Calculated properties

Q: What does LAK give for Sn₂SiC (#8)?
A: The density of states N(E) averaged over approximately E_F ± 0.2 eV is 0.283 states/eV per atom.

Q: What does revPBE give for SrYCo₄C₄ (#22) (cell parameters taken from SrYIr₄C₄)?
A: The density of states N(E) averaged over approximately E_F ± 0.2 eV is 0.858 states/eV per atom.

Task: estimate the LDA result for HfPtSe₄ (#12) (remark: doubtful).
Answer: density of states N(E) averaged over approximately E_F ± 0.2 eV 0.172 states/eV per atom

Task: estimate the GGA-PBE result for HfZr₄C₂N₃ (#166) (ε = +3.6% along [0001], all other strain components zero).
Answer: density of states N(E) averaged over approximately E_F ± 0.2 eV 0.268 states/eV per atom, strain energy per atom 20.68 meV per atom and uniaxial stress (tension positive) 14.47 GPa